We ran rev-vdW-DF2 on the band of the Si-O stretch of OH bonded to Si (mixed with the motion of the slab's own bonds; the lower in wavenumber of 2 such; one mode per cell) at the reacting site before the step O-HfCl3* + HCOOH → O-HfCl2(O2CH)* + HCl (earlier: HfCl4 binds at O-H and loses Cl as HCl) on α-cristobalite SiO2(101) with 4.9 single silanols per nm² (1.6 nm² cell) (remark: not checked against measurements) and found that its IR intensity per cell from the dynamic dipole normal to the surface is 41 km/mol.